Formula & Space group & System & Method & Remark & Result \\
\hline
Ga8P3NAs4 & R3m, no. 160 & biaxially strained by +1.5% in the (0001) plane & DFT (PBE) & doubtful: it includes the strain energy of another functional's geometry & elastic strain energy -4.869 meV/atom \\
NaFeN & P63mc & -1% biaxial strain in the (10-10) plane & DFT (PBE) & without LO-TO splitting & ω_max(Γ) 677 cm^-1 \\